{"compound": "AlAs", "system": "Hfᵢ migration, q=+1, unpaired electrons: 3", "method": "RPA+ on HSE06's orbitals", "remark": "If the spin changes on the way, to 1 unpaired electrons, the barrier in r2SCAN could be as low as 1.39 eV", "three-dimensional diffusion barrier [eV]": 2.16}
{"compound": "MgPSeS₂", "space_group": "C2/m", "system": "Cl-for-S substitution", "method": "HSE06 hybrid DFT", "(+/0) thermodynamic transition level above the valence band edge [eV]": 1.57, "(+/0) thermodynamic transition level below the conduction band edge [eV]": 1.88, "(0/-) thermodynamic transition level above the valence band edge [eV]": 1.71, "(0/-) thermodynamic transition level below the conduction band edge [eV]": 1.74}